First-principles data

At the DFT-r2SCAN level, cubic Cu (Fm-3m, #225) (relaxed [100] tensile loading at a fixed hydrostatic pressure of 4 GPa, with the pressurized crystal as the stress and strain reference) shows a length of the most stretched Cu–Cu bond at 0% tensile strain of 2.507 Å, a length of the most stretched Cu–Cu bond at 1% tensile strain of 2.515 Å, a length of the most stretched Cu–Cu bond at 2.5% tensile strain of 2.527 Å, a length of the most stretched Cu–Cu bond at 5% tensile strain of 2.548 Å and a length of the most stretched Cu–Cu bond at 7.5% tensile strain of 2.572 Å.